First-principles data

crystal & symmetry & theory & electronic density of states at the Fermi level N(E$_F$) [per eV per atom] \\
\hline
Th$_2$Al & No. 140 & DFT-r2SCAN & 0.95 \\
MnPdP & No. 189 & DFT-r2SCAN & 0.41 \\